DFT results

formula & space group & case & lab value & functional & remark & result \\
\hline
Si$_{3}$H & #164 & +1% (0001) biaxial strain & - & PBEsol0 & - & theoretical smallest direct gap 2.661 eV \\
WO$_{3}$ & #113 & - & WO3 (P21/c): electron mass = 0.9 m_e (298 K, approximate value) & PBE & doubtful & mean electron effective mass 0.36 m_e \\